DFT results

## NiAuSn2 [No. 164], (10-10) face, no spin
LDA results
surface energy: 1.10 J/m²

## CaIrGe2 [No. 71], (001) face
r2SCAN results
work function: 2.59 eV

## Re4As6Se3 [No. 160], (01-12) face
r²SCAN+rVV10 results
surface energy: 0.99 J/m²

## Bi2AsS [R-3m]
r²SCAN+rVV10 results
remark: with most of the surface rearranged
elongation of the equilibrium shape: 1
flatness of the equilibrium shape: 1.001
mean surface energy of the equilibrium shape: 0.23 J/m²
formation energy of a 5 nm particle: -0.030 eV per atom

## SrGeTeO6 [No. 149], (0001) face
band alignment (HSE06, as a correction to r²SCAN) results
remark: about 2.9 eV less on a face of like energy
barrier for electrons from cubic SiC by HSE06: 3.96 eV

## Sc12Co6Te [No. 204], (211) face
r2SCAN results
work function: 3.08 eV

## PtAu5 [C2/m]
r2SCAN results
net moment: 0.00 μB per atom

## LaCu5Sn [No. 62], (101) face
r2SCAN results
work function: 4.20 eV

## InGeSe3 [No. 162], neutral Se-site vacancy
HSE06+D3 results
change of the net moment by a vacancy: 0.00 μB

## Sc2NiSi [No. 38]
r2SCAN results
volume: 17.4 Å³ per atom

## Ir4Si5 [P-4c2]
HSE06 results
theoretical band gap: 0.70 eV

## paralstonite BaCa(CO3)2
r²SCAN+rVV10 results
shear modulus: 28 GPa
Young's modulus: 75 GPa